DFT results

compound  symmetry  experimental value  theory  formation energy [eV/atom]
Zr2IrPt5  Pbam  -  r2SCAN  -1.06
La3Co7B2  C2/m  -  r2SCAN  -0.09
Sr6Bi3O2  I4/mmm  -  r2SCAN+rVV10  -1.78
C12H19NOZn  P-1  -  r2SCAN+rVV10  -0.17
Y3Mg3CuGe2  P-62m  -  r2SCAN  -0.65
KY2NbO6  C2/m  -  r2SCAN  -3.31
Ca2Rh3Ge  R-3m  -  r2SCAN  -0.68
Zn4In2Ga5  P-1  -  r2SCAN  0.07
Ru2PtAl3  P4/mmm  -  r2SCAN  -0.90
Mn3O5F  Pmn2_1  -  r2SCAN+U  -1.98
Tl3Nd2PmSe6  C2/m  -  r2SCAN+rVV10  -1.59
Cs2La2CeS6  C2/m  -  r2SCAN+rVV10  -2.13
La2S3  Ia-3  La2S3 (phase not stated): formation enthalpy = -306.8 kcal/mol (298 K)  r2SCAN+rVV10  -2.46
KTc(SO4)2  R-3  -  r2SCAN  -1.58
Zr3Ru2Ir  P4/mmm  -  r2SCAN  -0.77
InSnBi2  P4/mmm  -  r2SCAN+rVV10  0.14
Ag12GaAl6  R-3  -  r2SCAN  -0.01
Ba6MgAg5  Cmmm  -  r2SCAN  -0.18
Ta2VSi6  C222  -  r2SCAN  -0.44
Co5RhO8  R-3m  -  r2SCAN+U  -1.26
Ti3CTe3  P21/m  -  r2SCAN  -0.81
CsCaCuCl4  P2_1/m  -  r2SCAN+rVV10  -2.06
BaYSn2  P4/mmm  -  r2SCAN  -0.74
LiCuPaTe3  Cmcm  -  r2SCAN+rVV10  -0.83
Tl2AcSbS4  Imma  -  r2SCAN+rVV10  -1.02
Tl2LaCu3F12  P-1  -  r2SCAN+U  -2.43
Ti6WRh5  Cmmm  -  r2SCAN  -0.71
Zr3Fe2Ir  P4/mmm  -  r2SCAN  -0.35
Y3Co2Pd  P4/mmm  -  r2SCAN  -0.38
LaYBiO2  I4mm  -  r2SCAN  -2.92
Ca2MgRu2  Immm  -  r2SCAN  0.02
OsCl4  Cmmm  OsCl4 (phase not stated): formation enthalpy = -60.9 kcal/mol (298 K)  r2SCAN+rVV10  -0.68